Simulation summary

* single adatom of Mo on Co(0001) with one quarter of its top-layer sites taken by Ga: transition-state theory on RPBE (remark: not checked against measurements; the added element's arrangement is assumed; the prefactor is assumed, and may be tenfold off) single-path rate of place exchange between adatom and surface atom at 25 °C 4e-09 s⁻¹, single-path rate of place exchange between adatom and surface atom at 100 °C 7.4e-05 s⁻¹, single-path rate of place exchange between adatom and surface atom at 250 °C 5.4 s⁻¹, single-path rate of place exchange between adatom and surface atom at 400 °C 2700 s⁻¹
* isolated Mo adatom on Cu(100): transition-state theory on r²SCAN+rVV10 (remark: this method missed its lab check on barriers; the prefactor is assumed, and may be tenfold off) single-path rate of place exchange between adatom and surface atom at 25 °C 0.00033 s⁻¹, single-path rate of place exchange between adatom and surface atom at 100 °C 0.52 s⁻¹, single-path rate of place exchange between adatom and surface atom at 250 °C 2300 s⁻¹, single-path rate of place exchange between adatom and surface atom at 400 °C 240000 s⁻¹
* single adsorbed W atom on W(110) surface-alloyed with Mn to 25% of the top layer: transition-state theory on PBEsol (remark: not checked against measurements; the added element's arrangement is assumed; the prefactor is assumed, and may be tenfold off) single-path rate of place exchange between adatom and surface atom at 25 °C 1.1e-20 s⁻¹, single-path rate of place exchange between adatom and surface atom at 100 °C 3.3e-14 s⁻¹, single-path rate of place exchange between adatom and surface atom at 250 °C 8.3e-07 s⁻¹, single-path rate of place exchange between adatom and surface atom at 400 °C 0.011 s⁻¹
* single adsorbed Mo atom on Mo(110) surface-alloyed with Ag to 25% of the top layer: transition-state theory on PBEsol with r²SCAN+rVV10's prefactor (remark: not checked against measurements; the added element's arrangement is assumed; the prefactor is assumed, and may be tenfold off) single-path rate of place exchange between adatom and surface atom at 25 °C 9.1e-14 s⁻¹, single-path rate of place exchange between adatom and surface atom at 100 °C 1.5e-08 s⁻¹, single-path rate of place exchange between adatom and surface atom at 250 °C 0.013 s⁻¹, single-path rate of place exchange between adatom and surface atom at 400 °C 25 s⁻¹
* single adsorbed Ir atom on Ir(111) surface-alloyed with In to 25% of the top layer: transition-state theory on PBEsol with r²SCAN+rVV10's prefactor (remark: not checked against measurements; the added element's arrangement is assumed; the prefactor is assumed, and may be tenfold off) single-path rate of place exchange between adatom and surface atom at 25 °C 2.6e-09 s⁻¹, single-path rate of place exchange between adatom and surface atom at 100 °C 3.7e-05 s⁻¹, single-path rate of place exchange between adatom and surface atom at 250 °C 2.0 s⁻¹, single-path rate of place exchange between adatom and surface atom at 400 °C 850 s⁻¹
* a single Ru adatom on Ta(110) with Sb in a quarter of its top layer: transition-state theory on RPBE with r²SCAN+rVV10's prefactor (remark: not checked against measurements; probably depends on the cell's size; the added element's arrangement is assumed; the prefactor is assumed, and may be tenfold off) single-path rate of place exchange between adatom and surface atom at 25 °C 110000 s⁻¹, single-path rate of place exchange between adatom and surface atom at 100 °C 3.5e+06 s⁻¹, single-path rate of place exchange between adatom and surface atom at 250 °C 1.7e+08 s⁻¹, single-path rate of place exchange between adatom and surface atom at 400 °C 1.5e+09 s⁻¹
* a single Ta adatom on Al(111): transition-state theory on RPBE (remark: the same calculation in r2SCAN+rVV10 missed its lab check on barriers; the prefactor is assumed, and may be tenfold off) single-path rate of place exchange between adatom and surface atom at 25 °C 96000 s⁻¹, single-path rate of place exchange between adatom and surface atom at 100 °C 4.5e+06 s⁻¹, single-path rate of place exchange between adatom and surface atom at 250 °C 3.9e+08 s⁻¹, single-path rate of place exchange between adatom and surface atom at 400 °C 4.9e+09 s⁻¹
* a single Rh adatom on Rh(111) with Si in a quarter of its top layer: transition-state theory on PBEsol (remark: not checked against measurements; the added element's arrangement is assumed; the prefactor is assumed, and may be tenfold off) single-path rate of place exchange between adatom and surface atom at 25 °C 2.5e-07 s⁻¹, single-path rate of place exchange between adatom and surface atom at 100 °C 0.0017 s⁻¹, single-path rate of place exchange between adatom and surface atom at 250 °C 40 s⁻¹, single-path rate of place exchange between adatom and surface atom at 400 °C 11000 s⁻¹
* isolated Ir adatom on Ru(10-10): transition-state theory on r²SCAN+rVV10 with PBEsol's prefactor (remark: this method missed its lab check on barriers; the slab's magnetism may be an artefact; the prefactor is assumed, and may be tenfold off) single-path rate of place exchange between adatom and surface atom at 25 °C 1e-17 s⁻¹, single-path rate of place exchange between adatom and surface atom at 100 °C 1.1e-11 s⁻¹, single-path rate of place exchange between adatom and surface atom at 250 °C 7.6e-05 s⁻¹, single-path rate of place exchange between adatom and surface atom at 400 °C 0.48 s⁻¹